ωB97M-V//r2SCAN+rVV10 run on SiOCH, modeled as methylated amorphous SiO2 with 2.8 Si-CH3 and 1.4 OH per nm², reaction O-H* + Ru(chd)(CO)3 → O-Ru(CO)3(chd·H)* (Ru(chd)(CO)3 = tricarbonyl(1,3-cyclohexadiene)ruthenium) at a full inhibitor layer of acetic acid (bound by AcOH + OH* → C2H3O2* + H2O; 0.7 per nm²), simulation cell cross-section 1.45 nm² (remark: not checked against measurements; a higher saddle may lie on the way; an unconfirmed saddle; one patch of a glass that a learned potential made; the slab may have a lower form) finished: transition-state energy (relative to the separated reactants) = 2.16 eV, activation barrier (from the adsorbed state) = 2.78 eV, shift of the transition-state energy by the inhibitor (inhibited less uninhibited surface, each at its best site) = 1.60 eV